Computed values

DFT (r2SCAN) run on La4Y2O9 (space group Cm), neutral vacancy on the La sublattice (site 1 of 4), 30-atom simulation cell, with respect to the elemental phases finished: E_f = 13.31 eV
DFT (PBEsol) run on Si8C7Ge (space group F-43m), neutral C-on-Si antisite defect (4-fold site), 64-atom simulation cell, with respect to the elemental phases finished: E_f = 4.93 eV
DFT (PBEsol) run on W4Cr5 (space group I4/mmm), neutral O interstitial, Cr-rich environment, 27 atoms per supercell (remark: doubtful) finished: E_f = 1.21 eV
SG4 run on CaBi2S4, neutral S vacancy (6-fold site) in a sheet, 28-atom cell, from the pure elements finished: E_f = 2.83 eV
DFT (r2SCAN) run on HfZrTaSi6 (space group P2), neutral vacancy on the Hf sublattice, 36-atom simulation cell, with respect to the elemental phases finished: E_f = 4.47 eV
DFT (r2SCAN) run on Ta3VN4 (space group P-6m2), neutral N self-interstitial, 32-atom simulation cell, with respect to the elemental phases finished: E_f = 4.37 eV
DFT (r2SCAN) run on MgZr3C2 (space group P63/mmc), neutral Ar interstitial, 36-atom simulation cell, with respect to the elemental phases finished: E_f = 3.45 eV
DFT (r2SCAN) run on Pb6SnS3Se4 (space group P1), neutral Pb vacancy (site 2 of 6), 28-atom cell, from the pure elements finished: E_f = 1.45 eV